{"formula": "BaCaAl4O8", "sg": "Imm2, no. 44", "case": "CB electrons", "xc": "HSE06+SOC", "peak thermoelectric power factor per relaxation time at 300 K [×10¹⁰ W/(m K² s)]": 2.6, "peak thermoelectric power factor per relaxation time at 600 K [×10¹⁰ W/(m K² s)]": 7.4, "peak thermoelectric power factor per relaxation time at 900 K [×10¹⁰ W/(m K² s)]": 13}
{"formula": "MgScGaS4", "sg": "Pnma, no. 62", "case": "Ga 2p photoelectron line, reference: gallium, in space group 64", "xc": "r2SCAN", "E_B referred to the valence-band maximum (VBM) [eV]": 1116.34, "ΔBE [eV]": -0.06, "initial-state term of the binding energy shift ΔE_B [eV]": -1.20, "core-hole screening contribution to the binding energy shift [eV]": 1.14}